Simulation summary

Crystal, Symmetry, Case, Functional, Result, measured
Pb2ScSbS6, Fm-3m, -, DFT-PBEsol, ρ 5.519 g/cm³; average nearest-neighbour interatomic distance 2.638 Å; unit cell dimension a 9.764 Å; ⟨d⟩ from the Sb site to its 6 NNs 2.433 Å, -
ReWS2Te2, P-6m2, -, PBE+D3(BJ), ρ 9.580 g/cm³; average nearest-neighbour interatomic distance 2.569 Å; unit cell dimension a 3.242 Å; unit cell dimension c 13.13 Å; ⟨d⟩ from the W site to its 6 NNs 2.428 Å, -
TaTl3Se4, I-43m, -, DFT-PBEsol, ρ 7.734 g/cm³; average nearest-neighbour interatomic distance 2.696 Å; unit cell dimension a 7.811 Å; ⟨d⟩ from the Ta site to its 4 NNs 2.398 Å, -
MnSc2SiN4, P-6m2, -, DFT-PBE, ρ 4.030 g/cm³; average nearest-neighbour interatomic distance 1.985 Å; unit cell dimension a 3.549 Å; unit cell dimension c 8.649 Å; ⟨d⟩ from the Mn site to its 3 NNs 2.049 Å, -
In4Sb3As, P-43m, -, DFT-PBE, ρ 5.375 g/cm³; average nearest-neighbour interatomic distance 2.779 Å; unit cell dimension a 6.526 Å; ⟨d⟩ from the In site to its 4 NNs 2.827 Å, -
L21 InAu2Lu, -, -3% biaxial strain parallel to (001), DFT-r2SCAN, ρ 14.16 g/cm³; average nearest-neighbour interatomic distance 2.968 Å; shortest Au–X distance (X in the first shell) 2.968 Å; longest Au–neighbour distance in the first coordination sphere 2.968 Å; strain perpendicular to the (001) plane 5.087 %, -
YCaBaAsO6, F-43m, -, DFT-PBE, ρ 5.343 g/cm³; average nearest-neighbour interatomic distance 2.108 Å; unit cell dimension a 8.161 Å; ⟨d⟩ from the As site to its 6 NNs 1.870 Å, -
InSc3N4, Pm-3m, -, DFT (LDA), ρ 5.620 g/cm³; average nearest-neighbour interatomic distance 2.243 Å; unit cell dimension a 4.487 Å; ⟨d⟩ from the In site to its 6 NNs 2.243 Å, -
Ca2PbSnO6, P4/mmm, -, DFT-PBEsol, ρ 5.998 g/cm³; average nearest-neighbour interatomic distance 2.193 Å; unit cell dimension a 4.108 Å; unit cell dimension c 8.236 Å; ⟨d⟩ from the Ca site to its 12 NNs 2.908 Å, -
GaInAs2, P3m1, -, DFT-PBE, ρ 5.201 g/cm³; average nearest-neighbour interatomic distance 2.543 Å; unit cell dimension a 4.210 Å; unit cell dimension c 6.955 Å; ⟨d⟩ from the As site to its 4 NNs 2.590 Å, -
CuO, P4/nmm, -, rev-vdW-DF2, ρ 5.588 g/cm³; average nearest-neighbour interatomic distance 1.946 Å; unit cell dimension a 3.840 Å; unit cell dimension c 3.207 Å; ⟨d⟩ from the Cu site to its 4 NNs 1.946 Å, "CuO (tenorite, C2/c): density = 6.4 g/cm³"
GaIn2As3, P3m1, -, DFT-PBEsol, ρ 5.495 g/cm³; average nearest-neighbour interatomic distance 2.543 Å; unit cell dimension a 4.207 Å; unit cell dimension c 10.34 Å; ⟨d⟩ from the As site to its 4 NNs 2.580 Å, -